Q: What does LC-ωPBE-D3(BJ)/SMD//B3LYP-D4 with no outer waters and a literature proton hydration energy give for [Al(C2H6O7P2)(H2O)5]⁺ = [Al(C2H5O7P2)(H2O)4] + H2O + H⁺ (aqueous) (ligand, in any protonation state: 1-hydroxyethane-1,1-diphosphonate) (remark: the same calculation in ωB97M-V/SMD missed its lab check; the method's mean absolute error on like measurements is 4.1 log units)?
A: The pKa at 25 °C is -1.2.